DFT results

[DFT (r2SCAN)] tetragonal Co1 Ru2 W1 [P4/mmm]: Debye temperature (elastic) = 487.9 K
[DFT-PBEsol] cubic Ru [Fm-3m]: density of electronic states g(E) within roughly 0.2 eV on either side of the Fermi level = 1.098 states/eV per atom, average vF = 6.678 10⁵ m/s, modulus of rigidity (Hill average) = 203.8 GPa, Hill-averaged Young's modulus = 510.5 GPa, C11 = 520.0 GPa, C12 = 255.2 GPa; vs observed: Ru (P63/mmc): shear modulus = 172.6 GPa, Young's modulus = 414 GPa (static)
[PET-MAD-S 1.6 (machine-learned potential)] rhombohedral Mg1 S4 Se1 Zn4 [R3m], -1.2% isotropic strain within the (0001) plane: cell volume per atom = 20 Å3/atom
[DFT (LDA)] orthorhombic Co2 Ru1 Si6 [Immm]: E_f = -0.5 eV per atom